Calculated properties

S_{Te}^{×} (site 1 of 2) in Ag2Ga2STe3 [#5] (32 atoms per supercell, pure elements as reference) was studied in HSE06 (remark: doubtful: it includes the strain energy of another functional's geometry), where its defect formation energy equals -0.21 eV.
Within HSE06, Sb_{i}^{×} in In3Al4AsSb6 [#160] (42 atoms per supercell, pure elements as reference) (remark: doubtful: it includes the strain energy of another functional's geometry) is found to have a defect formation energy of 3.29 eV.
V_{Ge}^{×} (site 3 of 5) in Sn3Ge5Si4 [#8] (36 atoms per supercell, pure elements as reference) was studied in r²SCAN (remark: doubtful), where its defect formation energy equals 1.87 eV.
P_{In}^{×} in InGa2P3 [#3] (24 atoms per supercell, pure elements as reference) was studied in LDA (remark: doubtful: it includes the strain energy of another functional's geometry), where its defect formation energy equals 2.16 eV.